Calculated properties

loss of one H atom from adsorbed CH<sub>3</sub>C(CH<sub>3</sub>)NCH to the Ni/Si-terminated NiSi(111) surface, leaving CH<sub>3</sub>C(CH<sub>3</sub>)NC* and H* by rev-vdW-DF2 => carbon-hydrogen distance in the activated complex (bond being broken) 1.64 Å, absolute value of the transition-state imaginary frequency, frozen slab 905 cm^-1, q<sub>ads</sub>(TS), net Bader charge -1.94 e, ZPE difference between transition state and initial state -0.18 eV
the reaction CH3N(CH)CH3* → CH3N(C)CH3* + H* on Al/Rh-terminated RhAl(110) by rev-vdW-DF2 => carbon-hydrogen distance in the activated complex (bond being broken) 1.46 Å, absolute value of the transition-state imaginary frequency, frozen slab 611 cm^-1, q<sub>ads</sub>(TS), net Bader charge -0.16 e, ZPE difference between transition state and initial state -0.14 eV
the reaction CH2CHCCH* → CH2CHCC* + H* on Mo/N-terminated β-Mo2N(001) by rev-vdW-DF2 (remark: the program warned about an electronic state) => carbon-hydrogen distance in the activated complex (bond being broken) 1.63 Å, absolute value of the transition-state imaginary frequency, frozen slab 709 cm^-1, q<sub>ads</sub>(TS), net Bader charge -1.53 e, ZPE difference between transition state and initial state -0.11 eV
*HN(CH<sub>3</sub>)<sub>2</sub> → *CH<sub>3</sub>NHCH<sub>2</sub> + *H over Ru(0001) by rev-vdW-DF2 => carbon-hydrogen distance in the activated complex (bond being broken) 1.50 Å, absolute value of the transition-state imaginary frequency, frozen slab 1021 cm^-1, q<sub>ads</sub>(TS), net Bader charge -0.04 e, ZPE difference between transition state and initial state -0.16 eV
the reaction Me-amd* → CH3NC(CH3)NCH2* + H* on Al-terminated RuAl(100), Me-amd: N,N'-dimethylacetamidinate by rev-vdW-DF2 => carbon-hydrogen distance in the activated complex (bond being broken) 1.50 Å, absolute value of the transition-state imaginary frequency, frozen slab 1330 cm^-1, q<sub>ads</sub>(TS), net Bader charge -1.51 e, ZPE difference between transition state and initial state -0.18 eV
reaction WCp2* → W(cyclo[CCHCHCHCH])(Cp)* + H* on W(110) by rev-vdW-DF2 => carbon-hydrogen distance in the activated complex (bond being broken) 1.53 Å, absolute value of the transition-state imaginary frequency, frozen slab 1025 cm^-1, q<sub>ads</sub>(TS), net Bader charge -1.53 e, ZPE difference between transition state and initial state -0.16 eV
the reaction cyclo[CH2CH2CHCHCH]* → CpH* + H* on Si-terminated hexagonal MoSi2(10-11) by rev-vdW-DF2 => carbon-hydrogen distance in the activated complex (bond being broken) 1.53 Å, absolute value of the transition-state imaginary frequency, frozen slab 1072 cm^-1, q<sub>ads</sub>(TS), net Bader charge -0.89 e, ZPE difference between transition state and initial state -0.21 eV
reaction Ir(CH2CHCHCH2)(Cp)* → Ir(CH2CHCCH2)(Cp)* + H* on Ir(211) by rev-vdW-DF2 (remark: the barrier may be far too high, as the path may not begin at the reactant's lowest pose) => carbon-hydrogen distance in the activated complex (bond being broken) 1.55 Å, absolute value of the transition-state imaginary frequency, frozen slab 768 cm^-1, q<sub>ads</sub>(TS), net Bader charge -0.07 e, ZPE difference between transition state and initial state -0.15 eV